Computed values

When Nb3Co (Fm-3m) is calculated with optB88-vdW, the c44 is 64.18 GPa, the VRH Poisson's ratio is 0.324, the longitudinal sound speed in the polycrystalline material is 5.722 km/s, the polycrystalline shear wave velocity is 2.923 km/s and the Debye temperature from elastic constants is 387.1 K.

When Zr₂WNi (P4/mmm, no. 123) is calculated with SevenNet-l3i5 (machine-learned potential), the c44 is 23.07 GPa, the VRH Poisson's ratio is 0.423, the longitudinal sound speed in the polycrystalline material is 4.424 km/s, the polycrystalline shear wave velocity is 1.612 km/s and the Debye temperature from elastic constants is 209.1 K.

When ordered CdS₀.₂₅Se₀.₅Te₀.₂₅ (R3m, no. 160) is calculated with PET-OMAD-S (machine-learned potential), the c44 is 34.12 GPa, the VRH Poisson's ratio is 0.317, the longitudinal sound speed in the polycrystalline material is 3.804 km/s, the polycrystalline shear wave velocity is 1.970 km/s and the Debye temperature from elastic constants is 231.7 K.

We ran PET-OMAD-S (machine-learned potential) on Nb₃W₅ (I4̄m2, no. 119) and found that its c44 is 80.57 GPa, its VRH Poisson's ratio is 0.342, its longitudinal sound speed in the polycrystalline material is 4.783 km/s, its polycrystalline shear wave velocity is 2.342 km/s and its Debye temperature from elastic constants is 308.9 K.

When Al4NPAs2 (P-4m2) is calculated with GFN1-xTB (tight binding), the c44 is 29.04 GPa, the VRH Poisson's ratio is 0.318, the empirical-model Hv is 4.212 GPa, the longitudinal sound speed in the polycrystalline material is 5.579 km/s, the polycrystalline shear wave velocity is 2.882 km/s and the Debye temperature from elastic constants is 361.9 K.

We ran PET-OMat-S (machine-learned potential) on CaZn₃Ga (I4mm, no. 107) and found that its c44 is 22.20 GPa, its VRH Poisson's ratio is 0.341, its longitudinal sound speed in the polycrystalline material is 3.966 km/s, its polycrystalline shear wave velocity is 1.950 km/s and its Debye temperature from elastic constants is 242.3 K.

We ran PET-OMat-S (machine-learned potential) on ErZrTi₂P₂ (I4mm, no. 107) and found that its c44 is 85.41 GPa, its VRH Poisson's ratio is 0.238, its longitudinal sound speed in the polycrystalline material is 5.812 km/s, its polycrystalline shear wave velocity is 3.406 km/s and its Debye temperature from elastic constants is 433.7 K.

When KY₂FeO₆ (R3̄, no. 148) is calculated with CHGNet 0.3.0+D3(BJ) (machine-learned potential), the c44 is 18.49 GPa, the VRH Poisson's ratio is 0.328, the longitudinal sound speed in the polycrystalline material is 4.945 km/s, the polycrystalline shear wave velocity is 2.502 km/s and the Debye temperature from elastic constants is 345.7 K.